First-principles data

PdAuCu2In4Sn8 in C2/m was studied in DFT-r2SCAN, where its mean interatomic distance between gold and its 8 nearest neighbouring atoms equals 2.856 Å and its mean interatomic distance between palladium and its 8 nearest neighbouring atoms equals 2.795 Å. Within DFT-r2SCAN, BaMg$_{6}$AgAu$_{3}$ in Amm2 is found to have a mean interatomic distance between gold and its 8 nearest neighbouring atoms of 2.856 Å.